Crystal; Space group; Case; Theory; Remark; Result
Mo(110) with half a monolayer of O adsorbed at three-fold hollows in a (2×1) pattern; -; N atom (bonded to 2 H, and to 2 Mo of the surface) of intact adsorbed NH2, θ = 0.89 nm⁻²; RPBE ΔSCF on r2SCAN+rVV10 geometries; not checked against measurements; N 1s binding energy shift relative to N bonded to 3 H in gas-phase NH3, with the work function of the adsorbate-free surface added -2.54 eV
reaction of adsorbed cyclo[C(C(C)(CH2))CCHC(CH2)CHCH] with adsorbed O to adsorbed cyclo[C(C(C)(CH2))CCC(CH2)CHCH] and OH on Ru(10-15); -; -; optB88-vdW//rev-vdW-DF2; "the same calculation in rev-vdW-DF2 missed its lab check; a lower minimum lies just before the saddle"; E_act vs. separately adsorbed reactants 1.54 eV
monoclinic HfO2; P21/c; In on Hf's site, in its lowest form at each charge; HSE06; not checked against measurements; "E_f(strained) − E_f(unstrained) for q = -1 at E_F = E_VBM, hydrostatic ΔV/V_0 = -1.5% 76 meV; E_f(strained) − E_f(unstrained) for q = -1 at E_F = E_VBM, hydrostatic ΔV/V_0 = +1.5% -64 meV; change in defect formation energy at -2% biaxial strain in the (001) plane for charge state -1, with the Fermi level at the VBM 172 meV; change in defect formation energy at +2% biaxial strain in the (001) plane for charge state -1, with the Fermi level at the VBM -142 meV; change in defect formation energy at -1% strain under uniaxial stress along [100], charge state -1, Fermi level at the VBM 54 meV; change in defect formation energy at +1% strain under uniaxial stress along [100], charge state -1, Fermi level at the VBM -55 meV"
amorphous InGaZnO4 (cooled at 270 K/ps); -; "Ga atom (bonded to 4 O; 3.91 Å from the defect) at an O vacancy holding one H (charge -1; as H on metal; the missing O was bonded to 2 In and 2 Zn; nearest metals Zn at 1.8 Å, In at 2.1 Å, Zn at 2.1 Å, In at 2.4 Å and Ga at 3.3 Å)"; r2SCAN; "not checked against measurements; a learned potential made the glass; it may ionize in a larger cell; metals trap two of the electrons, and in HSE06 such forms are almost never as stable as charge +1; without the cell's charged background, about 0.2 eV higher per unit of positive charge; with the core hole its sign may differ"; "ΔE_B(Ga 1s, initial state) with respect to the pristine-film Ga average -0.06 eV; defect-induced initial-state shift in the Ga 1s binding energy of the same atom 0.04 eV"
gaseous ZrOBr2; -; name: dibromooxozirconium; B2GP-PLYP-D3(BJ)//ωB97X-D3(BJ); "not checked against measurements; an electronic state is unsure"; vertical ionisation energy (VIE) 11.34 eV
BPSG oxide with atomic ratios B/Si = 3/14 and P/Si = 2/14 (simulation cell Si28B6P4O75); -; reaction P-O + H2 → P-H + H-O of one molecule with one P-O bond, at one 1.58 Å bond picked for a low transition state, with the attacked P bonded to 4 O, and the leaving O to 1 P and 1 Si at an angle of 122° to the bond, with the molecule beside it, before it reacts; r2SCAN+rVV10; the glass is a bond-switching model; "internuclear distance r between the attacked phosphorus and the leaving oxygen 1.58 Å; P(attacked)–H(attacking, from the molecule) distance 5.77 Å; H(attacking)–H(transferred) distance 0.75 Å; distance between the leaving O and the transferred H 6.13 Å"
the gas-phase abstraction Si(CH3)3(N(CH3)2) + CH3 → Si(CH3)3(N(CH2)(CH3)) + CH4; -; -; ωB97M-V//ωB97X-D3(BJ); this method missed its lab check on activation energies; ΔH‡ (298 K, doublet path, vs. separated reactants) 33.4 kJ mol⁻¹
silanol-terminated SiO2(101) in the α-cristobalite structure, α_OH = 4.9 OH/nm² (single silanols only); -; reaction O-H* + SiH3(NiPr2) → O-SiH3* + HNiPr2 (first ligand exchange), 1.63 nm² supercell; r2SCAN+rVV10; -; "zero-point vibrational contribution to the activation energy out of the adsorbed precursor state 0.06 eV; zero-point correction to E_TS, with the separated reactants as the zero of energy 0.06 eV; zero-point correction to E_ads before reaction 0.00 eV; change in zero-point energy from the separated reactants to the separated products 0.03 eV"
β-Si3N4(0001) with 6.0 NH2 and 6.0 NH per nm²; -; "band of the wag of NH2 bonded to Hf and Si (the 3rd highest in wavenumber of 3 such; one mode per cell) at the reacting site before the step N-HfCl3* + NH3 → N-HfCl2(NH2)* + HCl (earlier: HfCl4 binds at N-H and loses Cl as HCl), 1.5 nm² cell"; r2SCAN+rVV10; less sure, as it couples to atoms that were held; relative contribution of the named vibration to the band 78 %
the gas-phase reaction Zr(NEt2)4 → Zr(NHEt)(NEt2)3 + C2H4; -; -; ωB97M(2)//PBE0-D3(BJ); not checked against measurements; enthalpy of activation at 298 K (one step) 262.1 kJ mol⁻¹
dimerized Si(100) (2×1) carrying 3.4 Cl atoms/nm² on former OH sites of an adlayer of one OH and one H per dimer, with all OH lined up on one side of the row; -; recoil ejection of Cl from the surface, 5.035 eV Cl recoil perpendicular to and away from the surface, outermost site, 1 Cl–Si surface bond, cell area 1.18 nm², 0 K, one run; r2SCAN molecular dynamics; -; "normal component of the Cl kinetic energy after 10.18 fs 4.08 eV; normal component of the Cl kinetic energy after 22.53 fs 2.74 eV; normal component of the Cl kinetic energy after 37.93 fs 1.65 eV; normal component of the Cl kinetic energy after 55.53 fs 0.97 eV; normal component of the Cl kinetic energy after 79.73 fs 0.61 eV; normal component of the Cl kinetic energy after 108.33 fs 0.47 eV"
amorphous Al2O3 with 7.2 OH per nm²; -; "MoCl5 adsorbed on a full inhibitor layer of butylphosphonic acid (bound by BuPO3H2 + OH* → PC4H10O3* + H2O; 5.4 per nm²), 1.11 nm² cell"; transition-state theory on HSE06-D3(BJ)//r2SCAN+rVV10; "not checked against measurements; one patch of a glass that a learned potential made; the reference layer relaxed to a lower form; the slab has a lower form; with estimated vibrations"; "decadic logarithm of the molecular desorption rate constant in s⁻¹ at 250 °C 12.1; decadic logarithm of the molecular desorption rate constant in s⁻¹ at 400 °C 13.1"